| Crystal | Case | Functional | Remark | Length of the new Ti-S bond in the product [Å] |
|---|---|---|---|---|
| zinc-blende ZnS(110), with one H2S for each top Zn, a third of them split into SH and H | reaction S-H* + TiCl4 → S-TiCl3* + HCl (first ligand exchange), surface cell area 1.22 nm² | r2SCAN+rVV10 | the reference surface relaxed to a lower form | 2.41 |